Computed values

r²SCAN predicts that Al2 La5 Rh3 in #199 has an average atomic basin volume of lanthanum from Bader analysis of 25.0 Å³, an average atomic basin volume of rhodium from Bader analysis of 31.0 Å³ and an average atomic basin volume of aluminum from Bader analysis of 17.3 Å³.
r²SCAN predicts that P2 Pt7 Y1 in #139 has an average atomic basin volume of yttrium from Bader analysis of 12.1 Å³, an average atomic basin volume of platinum from Bader analysis of 18.1 Å³ and an average atomic basin volume of phosphorus from Bader analysis of 11.2 Å³.
r2SCAN+rVV10 gives Ru1 Ta2 Te4 in #2 an average atomic basin volume of ruthenium from Bader analysis of 17.1 Å³, an average atomic basin volume of tantalum from Bader analysis of 15.0 Å³ and an average atomic basin volume of tellurium from Bader analysis of 34.2 Å³.
r2SCAN+rVV10 predicts that La4 P1 Sb2 Se1 in #10 has an average atomic basin volume of lanthanum from Bader analysis of 23.7 Å³, an average atomic basin volume of antimony from Bader analysis of 42.7 Å³, an average atomic basin volume of phosphorus from Bader analysis of 34.8 Å³ and an average atomic basin volume of selenium from Bader analysis of 34.6 Å³.
r²SCAN gives Ag1 Ga2 Rh1 Sc4 in #166 an average atomic basin volume of scandium from Bader analysis of 11.5 Å³, an average atomic basin volume of rhodium from Bader analysis of 27.6 Å³, an average atomic basin volume of silver from Bader analysis of 25.3 Å³ and an average atomic basin volume of gallium from Bader analysis of 24.6 Å³.
r²SCAN gives As1 Rh4 Si3 in #6 an average atomic basin volume of rhodium from Bader analysis of 16.5 Å³, an average atomic basin volume of silicon from Bader analysis of 11.1 Å³ and an average atomic basin volume of arsenic from Bader analysis of 14.7 Å³.
r2SCAN+rVV10 gives Ba5 H4 S2 in #166 an average atomic basin volume of barium from Bader analysis of 32.6 Å³, an average atomic basin volume of hydrogen from Bader analysis of 16.5 Å³ and an average atomic basin volume of sulfur from Bader analysis of 37.0 Å³.
r²SCAN gives Bi1 Ge2 La6 in #71 an average atomic basin volume of lanthanum from Bader analysis of 30.3 Å³, an average atomic basin volume of germanium from Bader analysis of 29.9 Å³ and an average atomic basin volume of bismuth from Bader analysis of 45.5 Å³.
r²SCAN gives Ba$_2$YRuO$_6$ (barium yttrium ruthenium oxide) in #225 an average atomic basin volume of barium from Bader analysis of 22.5 Å³, an average atomic basin volume of yttrium from Bader analysis of 11.7 Å³, an average atomic basin volume of ruthenium from Bader analysis of 9.6 Å³ and an average atomic basin volume of oxygen from Bader analysis of 13.2 Å³.
r²SCAN gives Mg3 Zr1 in #221 an average atomic basin volume of magnesium from Bader analysis of 11.5 Å³ and an average atomic basin volume of zirconium from Bader analysis of 53.9 Å³.
r2SCAN+rVV10 predicts that C16H10CdCl2N10S2 in P-1 has an average atomic basin volume of cadmium from Bader analysis of 15.6 Å³, an average atomic basin volume of carbon from Bader analysis of 9.6 Å³, an average atomic basin volume of nitrogen from Bader analysis of 15.3 Å³, an average atomic basin volume of hydrogen from Bader analysis of 6.1 Å³, an average atomic basin volume of sulfur from Bader analysis of 31.7 Å³ and an average atomic basin volume of chlorine from Bader analysis of 28.8 Å³.
r2SCAN+U predicts that K4Mn2O7 in C2/m has an average atomic basin volume of potassium from Bader analysis of 19.5 Å³, an average atomic basin volume of manganese from Bader analysis of 7.9 Å³ and an average atomic basin volume of oxygen from Bader analysis of 17.9 Å³.
r²SCAN gives BaPtO3 in C2/m, No. 12 an average atomic basin volume of barium from Bader analysis of 22.7 Å³, an average atomic basin volume of platinum from Bader analysis of 12.8 Å³ and an average atomic basin volume of oxygen from Bader analysis of 12.5 Å³.
r2SCAN+rVV10 predicts that C$_8$H$_{12}$S$_2$ in #64 has an average atomic basin volume of carbon from Bader analysis of 9.8 Å³, an average atomic basin volume of hydrogen from Bader analysis of 5.7 Å³ and an average atomic basin volume of sulfur from Bader analysis of 25.7 Å³.
r2SCAN+rVV10 predicts that C$_8$H$_{10}$Cu$_2$F$_4$N$_4$O$_2$ in #14 has an average atomic basin volume of copper from Bader analysis of 9.3 Å³, an average atomic basin volume of carbon from Bader analysis of 9.1 Å³, an average atomic basin volume of oxygen from Bader analysis of 16.1 Å³, an average atomic basin volume of nitrogen from Bader analysis of 12.8 Å³, an average atomic basin volume of hydrogen from Bader analysis of 3.7 Å³ and an average atomic basin volume of fluorine from Bader analysis of 14.7 Å³.
r²SCAN predicts that C3 V4 in #166 has an average atomic basin volume of vanadium from Bader analysis of 9.2 Å³ and an average atomic basin volume of carbon from Bader analysis of 10.5 Å³.
r2SCAN+rVV10 predicts that Pu1 Rb2 Sc1 Se4 in #10 has an average atomic basin volume of rubidium from Bader analysis of 28.0 Å³, an average atomic basin volume of scandium from Bader analysis of 11.4 Å³, an average atomic basin volume of plutonium from Bader analysis of 21.5 Å³ and an average atomic basin volume of selenium from Bader analysis of 36.7 Å³.
r²SCAN predicts that Ba2YF7 in C2/c has an average atomic basin volume of barium from Bader analysis of 22.8 Å³, an average atomic basin volume of yttrium from Bader analysis of 11.6 Å³ and an average atomic basin volume of fluorine from Bader analysis of 13.4 Å³.
r2SCAN+rVV10 gives As5 Ca1 La4 in #71 an average atomic basin volume of calcium from Bader analysis of 14.8 Å³, an average atomic basin volume of lanthanum from Bader analysis of 22.9 Å³ and an average atomic basin volume of arsenic from Bader analysis of 36.7 Å³.
r²SCAN predicts that Cu2 S5 Sr2 Zr1 in #12 has an average atomic basin volume of strontium from Bader analysis of 18.4 Å³, an average atomic basin volume of copper from Bader analysis of 12.8 Å³, an average atomic basin volume of zirconium from Bader analysis of 12.7 Å³ and an average atomic basin volume of sulfur from Bader analysis of 26.4 Å³.
r2SCAN+rVV10 predicts that Br3 Cl1 U1 in #12 has an average atomic basin volume of uranium from Bader analysis of 19.6 Å³, an average atomic basin volume of bromine from Bader analysis of 36.6 Å³ and an average atomic basin volume of chlorine from Bader analysis of 31.4 Å³.
r²SCAN gives Ga3 Ti2 in #43 an average atomic basin volume of titanium from Bader analysis of 11.7 Å³ and an average atomic basin volume of gallium from Bader analysis of 18.2 Å³.
r²SCAN predicts that Al1 Ca1 Ga3 Ir1 in #51 has an average atomic basin volume of calcium from Bader analysis of 13.8 Å³, an average atomic basin volume of iridium from Bader analysis of 28.1 Å³, an average atomic basin volume of gallium from Bader analysis of 19.8 Å³ and an average atomic basin volume of aluminum from Bader analysis of 7.8 Å³.
r²SCAN gives Au6 Cu1 Zn8 in #148 an average atomic basin volume of copper from Bader analysis of 13.0 Å³, an average atomic basin volume of gold from Bader analysis of 22.1 Å³ and an average atomic basin volume of zinc from Bader analysis of 13.8 Å³.